DFT results

optB88-vdW//rev-vdW-DF2 predicts that c-[C(CC)CHCHC(CH)CHCH]* + O* → c-[C(C)CHCHC(CC)CHCH]* + OH* on Ru(0001) (remark: not checked against measurements) has a reaction energy E_rxn, non-interacting separate adsorbates of 0.56 eV.